DFT results

| Crystal | Case | Functional | Remark | Defect-induced Bader electron gain of the bottom electrode's own atoms | Number of electrons accepted from the defect by the atoms of the top electrode itself, from Bader charge analysis | q_Bader of the moved O [e] | Depth of the moved O beyond the electrode's first metal plane [Å] |
|---|---|---|---|---|---|---|---|
| polar orthorhombic ZrO2(001) thin film (space group Pca2_1) with cobalt-terminated CoSi2(001) top and bottom electrodes shorted together | 8 cation planes thick, fluorite-type CoSi2 strained to fit the film, abrupt single-domain model, polarization counted from cubic fluorite, polarized from bottom to top, with one O moved from the film's outermost layer into the electrode at the top interface, one per 53 Å², neutral cell | r2SCAN+rVV10 | not checked against measurements | 0.08 | -0.85 | -1.58 | 2.71 |